DFT (r2SCAN) gives a Pb<sub>Se</sub><sup>×</sup> center (site 3 of 3) in ordered PbS<sub>0.2</sub>Se<sub>0.6</sub>Te<sub>0.2</sub> (Cm) (relative to the pure elements, supercell of 30 atoms) a formation energy of 3.10 eV.

DFT (r2SCAN) predicts that a Vac<sub>Sb</sub><sup>×</sup> center in GaSb<sub>2</sub>Ti<sub>5</sub> (I4/mcm) (cell size N<sub>atoms</sub> = 32) has a mean outward shift of the defect site's first shell of neighbours of -0.211 Å and a largest shift of a host atom of 1.228 Å.